## TiW2NbSi4 [Pmm2]
PBEsol results
mean density of states in a window of roughly ±0.2 eV centred on EF: 0.481 states/eV per atom

## Ti2YS [R3m, #160]
r2SCAN results
mean density of states in a window of roughly ±0.2 eV centred on EF: 1.157 states/eV per atom
average band velocity magnitude at EF: 1.779 10⁵ m/s

## C15b Laves phase MgCu4Sn
WC results
mean density of states in a window of roughly ±0.2 eV centred on EF: 0.151 states/eV per atom

## CrB-type YSi
r2SCAN+D3(BJ)-ATM results
mean density of states in a window of roughly ±0.2 eV centred on EF: 0.477 states/eV per atom
average band velocity magnitude at EF: 4.757 10⁵ m/s

## BiInSb2Se6 [Imm2]
MS-B86bl results
remark: doubtful
mean density of states in a window of roughly ±0.2 eV centred on EF: 0.420 states/eV per atom

## CdO [Fm-3m], -1.5% biaxial strain in the (110) plane
MS2 results
mean density of states in a window of roughly ±0.2 eV centred on EF: 0.169 states/eV per atom
average band velocity magnitude at EF: 2.249 10⁵ m/s
E(ε) − E(0): 3.625 meV per atom
mean in-plane normal stress in the tension-positive convention: -3.072 GPa

## Mg4ZnCu3 [P4/mmm, #123]
r2SCAN results
mean density of states in a window of roughly ±0.2 eV centred on EF: 0.255 states/eV per atom

## antiperovskite Co3ZnC
LDA (VWN) results
mean density of states in a window of roughly ±0.2 eV centred on EF: 0.923 states/eV per atom
spin polarisation near the Fermi level: -40.62 %
largest local spin magnetic moment μ_spin: 0.327 μB

## CaCo2SiSb [I4mm, #107]
rMS-RPBEl results
mean density of states in a window of roughly ±0.2 eV centred on EF: 0.506 states/eV per atom

## SrLaAg2P2 [P-3m1]
r2SCAN results
mean density of states in a window of roughly ±0.2 eV centred on EF: 0.342 states/eV per atom

## Hf2ZnN [R-3m], +2.4% biaxial strain in the (0001) plane, other dimensions held
MS-B86bl results
mean density of states in a window of roughly ±0.2 eV centred on EF: 0.374 states/eV per atom
E(ε) − E(0): 18.36 meV per atom
mean in-plane normal stress in the tension-positive convention: 7.792 GPa

## MAX-phase Ti2GaN, in the Ti2AlN lattice
HISS results
mean density of states in a window of roughly ±0.2 eV centred on EF: 0.294 states/eV per atom

## TaMo7 [P4/mmm, #123]
HSE06 results
mean density of states in a window of roughly ±0.2 eV centred on EF: 0.449 states/eV per atom
arithmetic mean of the Voigt and Reuss shear moduli: 133.9 GPa
polycrystalline Young's modulus (Hill): 346.4 GPa
elastic constant C11: 443.3 GPa
elastic constant C12: 227.8 GPa
elastic constant C13: 163.8 GPa

## MnPd5 [P-62m, #189], +6.75% [1-100]/[11-20] shear strain
LDA results
remark: not the ground state
mean density of states in a window of roughly ±0.2 eV centred on EF: 1.254 states/eV per atom
spin polarisation near the Fermi level: 28.59 %
largest local spin magnetic moment μ_spin: 3.594 μB
E(ε) − E(0): 9.116 meV per atom
shearing stress (τ): 3.317 GPa

## V3Te [Pm-3m]
HSE06 results
mean density of states in a window of roughly ±0.2 eV centred on EF: 0.546 states/eV per atom
average band velocity magnitude at EF: 3.920 10⁵ m/s

## rock-salt InSe [Fm-3m, #225]
HSE06+D3(BJ) results
mean density of states in a window of roughly ±0.2 eV centred on EF: 0.433 states/eV per atom
average band velocity magnitude at EF: 9.499 10⁵ m/s

## CaScS2 [P63/mmc, #194], in the CaYS2 lattice
LDA (VWN) results
mean density of states in a window of roughly ±0.2 eV centred on EF: 0.513 states/eV per atom

## Nb2Mo3Al [R-3m, #166]
r2SCAN results
mean density of states in a window of roughly ±0.2 eV centred on EF: 0.444 states/eV per atom
ab-plane unscreened plasma frequency: 4.460 eV
product of resistivity and electron mean free path, averaged over directions: 14.33 10⁻¹⁶ Ω m²
(ρλ)_ab: 13.30 10⁻¹⁶ Ω m²
c-axis resistivity–mean free path product: 16.98 10⁻¹⁶ Ω m²

## AlZn3 [R-3m, #166], ε_biax = -1.5% in the (0001) plane
PBEsol results
mean density of states in a window of roughly ±0.2 eV centred on EF: 0.296 states/eV per atom

## LaCuSb [P-6m2, #187], in the LaPtSb lattice
rev-vdW-DF2 results
mean density of states in a window of roughly ±0.2 eV centred on EF: 0.869 states/eV per atom
average band velocity magnitude at EF: 2.996 10⁵ m/s

## delta-AuSn [P63/mmc, #194], +1% uniaxial deformation along [0001]
r2SCAN results
mean density of states in a window of roughly ±0.2 eV centred on EF: 0.320 states/eV per atom
average band velocity magnitude at EF: 11.99 10⁵ m/s

## Hf2TaCN [R3m]
PBEsol results
mean density of states in a window of roughly ±0.2 eV centred on EF: 0.230 states/eV per atom
arithmetic mean of the Voigt and Reuss shear moduli: 148.7 GPa
polycrystalline Young's modulus (Hill): 369.2 GPa
elastic constant C11: 444.4 GPa
elastic constant C12: 114.4 GPa
elastic constant C13: 143.4 GPa

## Nb2Ga [I4/mmm, #139]
HSE06 results
mean density of states in a window of roughly ±0.2 eV centred on EF: 0.703 states/eV per atom
average band velocity magnitude at EF: 3.261 10⁵ m/s

## D022 TaNi3, ε_biax = -2.4% in the (001) plane
PBEsol results
mean density of states in a window of roughly ±0.2 eV centred on EF: 0.369 states/eV per atom
average band velocity magnitude at EF: 4.432 10⁵ m/s
E(ε) − E(0): 17.66 meV per atom
mean in-plane normal stress in the tension-positive convention: -10.28 GPa

## LiNiAl2 [Fm-3m, #225]
HSE06 results
mean density of states in a window of roughly ±0.2 eV centred on EF: 0.199 states/eV per atom
average band velocity magnitude at EF: 11.68 10⁵ m/s

## LaScNi2Al4 [Amm2, #38]
WC results
mean density of states in a window of roughly ±0.2 eV centred on EF: 0.632 states/eV per atom

## Si2Te [Cmcm], at 2 GPa
HSE06 results
mean density of states in a window of roughly ±0.2 eV centred on EF: 0.043 states/eV per atom

## Sr2SnPbSi [Pm]
HSE06 results
mean density of states in a window of roughly ±0.2 eV centred on EF: 0.297 states/eV per atom

## Al2C [P-3m1, #164]
BEEF-vdW results
mean density of states in a window of roughly ±0.2 eV centred on EF: 0.151 states/eV per atom
average band velocity magnitude at EF: 7.262 10⁵ m/s

## InTi2AlSb4 [R3m, #160]
AM05 results
mean density of states in a window of roughly ±0.2 eV centred on EF: 0.637 states/eV per atom
spin polarisation near the Fermi level: -9.22 %
largest local spin magnetic moment μ_spin: 0.873 μB

## VCu3 [Pm-3m, #221]
TM results
mean density of states in a window of roughly ±0.2 eV centred on EF: 0.655 states/eV per atom
average band velocity magnitude at EF: 3.447 10⁵ m/s
spin polarisation near the Fermi level: -12.49 %
largest local spin magnetic moment μ_spin: 2.106 μB

## Au2In2BiSb [P-4m2, #115], ε_biax = +3% in the (001) plane
LDA results
mean density of states in a window of roughly ±0.2 eV centred on EF: 0.355 states/eV per atom
mean in-plane normal stress in the tension-positive convention: 3.062 GPa